First-principles data

Compound; Symmetry; System; Functional; Remark; Result
trigonal PbSi₃C₂Ge₂; P3m1; pressurized to 2 GPa; DFT-r2SCAN; doubtful: the k-mesh, or the interpolation on it, may be too coarse; density of states N(E) averaged over approximately EF ± 0.2 eV 0.155 states/eV per atom
orthorhombic Hf₂ZrS₆; Immm; -; DFT-PBEsol; -; density of states N(E) averaged over approximately EF ± 0.2 eV 0.210 states/eV per atom
cubic MgAgSb; F4̄3m; -1.2% isotropic strain within the (001) plane; DFT-PBEsol; -; "density of states N(E) averaged over approximately EF ± 0.2 eV 0.161 states/eV per atom; mean carrier speed at the Fermi energy 7.102 10⁵ m/s; strain energy per atom 1.329 meV atom⁻¹; average in-plane stress (σxx + σyy)/2 (tensile > 0) -0.746 GPa"
famatinite Cu3SbS4; I-42m; +3% biaxial strain in the (100) plane, other dimensions held; DFT (LDA); -; "density of states N(E) averaged over approximately EF ± 0.2 eV 0.345 states/eV per atom; strain energy per atom 18.17 meV atom⁻¹; average in-plane stress (σxx + σyy)/2 (tensile > 0) 4.811 GPa"